Simulation summary

| crystal | space group | case | functional | incompressibility [GPa] |
|---|---|---|---|---|
| Mo2CrNbN4 | P-3m1 | - | HSE06 | 342 |
| Cu2FeAlO4 | P-31m | - | MACE-MPA-0 (machine-learned potential) | 113 |
| TaSi5C6 | P-4m2 | - | PBEsol | 216 |
| La2Ru3CoGa4 | P-4m2 | - | r2SCAN | 111 |
| Mg4Pd3Cu | R-3m | - | HSE06 | 88 |
| GaAl4As4Sb | Imm2 | - | PBEsol | 67 |
| Be2Si2P3As | C2 | - | PBEsol | 94 |
| ordered Sc0.6Ga0.4N | I-4m2 | with the lattice vectors of In3Ga2N5 | PBEsol | 128 |
| Ta4RhAl | I422 | - | r2SCAN | 210 |
| La2Ti2O5Se2 | I4/mmm | - | MACE-MPA-0+D3(BJ) (machine-learned potential) | 118 |
| ordered Sn1.5Si1.5N4 | R3 | - | PET-OMat-S (machine-learned potential) | 171 |
| Ru2NiGeSi2 | P4/mmm | - | r2SCAN | 238 |
| ZrPt7 | Fm-3m | - | PET-OMAD-S (machine-learned potential) | 242 |
| ZnAl2HfN4 | Pm | - | MACE-MPA-0+D3(BJ) (machine-learned potential) | 173 |
| BaAu3Ni2 | P6/mmm | - | HSE06 | 102 |
| ReSTe | F-43m | - | PBEsol | 81 |